Computed values

Ti₄NiGaN₂ [P-6m2] (under uniaxial strain of -1% in the [1-100] direction) was studied in mTASK, where its density of electronic states g(E) within roughly 0.2 eV on either side of the Fermi level equals 0.582 states/eV per atom.